Simulation summary

1. rutile SnO2 in P42/mnm, Co on Sn's site, neutral, 1 unpaired electron: GGA-PBEsol (remark: sensitive to a small gap between the defect's levels) on-site force constant of Co (softest direction) 19.0 eV/Å², on-site force constant of Co (intermediate direction) 23.0 eV/Å², on-site force constant of Co (stiffest direction) 30.0 eV/Å²